[r²SCAN ΔSCF on r²SCAN+rVV10 geometries] bare zinc-blende ZnS(110), C atom (bonded to H, N and C; one of 2 alike) of intact adsorbed pyridine, coverage 0.82 per nm² (remark: not checked against measurements; less sure, as electrons probably drifted into a level that the hole pulls down): C 1s core-level shift relative to the C bonded to H, N and C in gas-phase pyridine = 0.19 eV, final-state (screening) part of the C 1s shift (relative to C bonded to H, N and C in gaseous pyridine) = -1.47 eV
[a mean-field microkinetic model on rev-vdW-DF2 (worse than guessing on published processes)] Ni deposition on an Ni(111) substrate by thermal ALD with sequential exposures to Ni(CO)4 and then NH3, doses: 10 Pa for 2 s then 100 Pa for 10 s, with 5 s purges (remark: this model missed its lab check; may miss an oxide, with no Hubbard U; the model has no sink for the precursor's carbon, so any that stays limits growth; saturation is unsure, as dense layers rebuild the surface; unlimited, CVD-like growth from an endless supply of gas): net growth per cycle (GPC) of Ni at 100 °C = 3.4 atoms/nm², net growth per cycle (GPC) of Ni at 400 °C = 160000 atoms/nm²
[r²SCAN ΔSCF on r²SCAN+rVV10 geometries] AlN(0001), with three F for every four top Al atoms, In atom (bonded to 2 C, and to F of the surface) of intact adsorbed InMe3, coverage 1.00 per nm² (remark: its lab check passed, but had no case like this; the slab has an unscreened polarization field; partly dissociated, with a bond stretched by over 18%; the slab's own field lowers the top's lines by roughly 0.55 eV against the substrate's; its calibration, in a metal, may not carry over; at best metastable, as a reacted form is lower; a bond of the surface opens): In 3d5/2 binding energy (referenced to the vacuum level of the adsorbate-free surface, calibrated to one measured line) = 452.23 eV
[r²SCAN on HSE06 geometries] β-Ga2O3 (space group C2/m), Be on Ga's site next to Sn on Ga's site, charge +1, spin 1/2, on the Ga site with 4 O at a mean 1.84 Å and the Ga site with 6 O at a mean 2.00 Å, about Cs symmetry, nucleus: O with 1 Be at 1.95 Å and 2 Ga at 2.10 Å, with the most spin (remark: in a test radical the isotropic part was over 25% off the all-electron value): ¹⁷O isotropic hyperfine coupling constant = -102 MHz, uniaxial hyperfine constant b of the oxygen-17 nucleus (A∥ = a + 2b) = -124 MHz
[RPBE-D3//r²SCAN+rVV10] NO adsorbed on bare monoclinic HfO2(001), coverage 0.95 per nm², intact (remark: not checked against measurements; the surface is metastable, as it has a lower form; a bond of the surface opens): ΔE_ads (negative means binding) = -0.47 eV
[rev-vdW-DF2] (101)-oriented alpha-cristobalite SiO2 with 4.9 Q3 Si-OH surface sites per nm², band of the symmetric C-H stretch of CH3 bonded to C (2 modes per cell) at the reacting site after the step O-H* + Hf(MeCp)2Me(OMe) → O-Hf(MeCp)2Me* + MeOH, 1.6 nm² supercell (remark: not checked against measurements; the product may have lower forms): per-cell infrared absorption intensity for light polarized normal to the surface = 0.1 km/mol
[r²SCAN+rVV10//rev-vdW-DF2] reaction Si2Cl6* → 2 SiCl3* on Ni-terminated δ-Ni2Si(100) (axes b < a < c) precovered with 1.9 PF3 per nm², 1.05 nm² surface supercell (remark: the same calculation in rev-vdW-DF2 missed its lab check on clean surfaces' barriers; close to its periodic image, so may depend on the cell's size; any barrier to entering the layer is left out; only an estimate, as no saddle converged): apparent activation energy relative to the gas-phase reactant = -0.80 eV
[ωB97X-D3(BJ)] gas-phase abstraction Al(CH3CH(CH3)O)(CH3)2 + H → Al(CH3CH(CH3)O)(CH2)(CH3) + H2: S(products) − S(reactants) at 298 K and 1 bar = 12.9 J/(mol K), ΔZPE_rxn = -6.7 kJ/mol
[ωB97X-D3(BJ)] gas-phase reaction between Ta(N(CH3)2)5 and SiH2Cl2 that forms TaH(N(CH3)2)4 and SiHCl2N(CH3)2: internuclear separation of the reacting Ta–N bond in the first reactant = 2.02 angstrom, Ta–N Mayer bond order in the first reactant (reacting bond) = 1.10, Hirshfeld stockholder charge of the first reactant's tantalum atom = 0.73 e, length of the reacting Si–H bond in the second reactant = 1.47 angstrom, MBO(Si–H) for the reacting bond in the second reactant = 0.94, charge on the silicon centre in the second reactant by Hirshfeld partitioning = 0.35 e
[DFT-r2SCAN] a-SiOₓ with x = 1.75 and one extra Mo atom, Fermi level in the centre of the gap (remark: not checked against measurements; the glass is a bond-switching model; no lower charge was tried): charge state with the lowest formation energy = 0.00 e
[r²SCAN ΔSCF on r²SCAN+rVV10 geometries] bare Ir(111), Cl atom (bonded to 3 Ir of the surface) of the adsorbed product of the step MoCl4* → MoCl3* + Cl* (earlier: MoCl5 dissociates at its bond to Cl), coverage 0.98 per nm² (remark: its lab check passed, but had no case like this; the product may have lower forms): binding energy of the Cl 2p3/2 photoemission line (zero at the Fermi level, calibrated using one measured line) = 198.64 eV
[r²SCAN+rVV10] I-adsorbed TiN(100) (θ = 8.4 I/nm², initially adsorbate-free surface), surface unit cell of 0.71 nm² (remark: from a provisional projection): mean ICOHP for I-Ti pairs where the added I binds to 1 Ti = -2.12 eV, ICOBI-derived mean bond order of I–Ti bonds formed by added I having 1 Ti in the first coordination shell = 0.45